With PBE, we obtain for stishovite (SiO2) (No. 136) an energy relative to the C2221 structure of 192.9 meV/atom.